First-principles data

Compound & Symmetry & Theory & Volume [Å³ per atom] \\
\hline
NbTeSeI$_{2}$ & P1, triclinic & r2SCAN+D4 & 32.7 \\
Cu3Zr8N12 & R-3m & PBEsol & 13.5 \\